Al(CH3)* dissociation into Al* and CH3* on Mo(111) | harmonic transition-state theory on rev-vdW-DF2 (remark: this method missed its lab check on barriers) | log10 of the forward rate coefficient in s⁻¹ at 200 °C: 10.7 | log10 of the forward rate coefficient in s⁻¹ at 300 °C: 11.2 | log10 of the forward rate coefficient in s⁻¹ at 400 °C: 11.5 | log10(k_rev/s⁻¹) at 300 °C, per site at unit coverages: 9.5